Computed values

## GaAs (gallium arsenide), As antisite on the Ga site neighboring a Ga antisite on the As site, charge +1, spin 1/2, about Cs symmetry, nucleus: As with 4 Ga at 2.45 to 2.46 Å, 8.0 Å from the atom with the most spin, mean of 2 alike
hybrid DFT (HSE06) results
remark: probably depends on the cell's size; sensitive to the k-mesh; rough, as it's sensitive to the k-mesh
quadrupole coupling constant e²qQ/h of ⁷⁵As: -7.69 MHz
EFG asymmetry parameter η: 0.67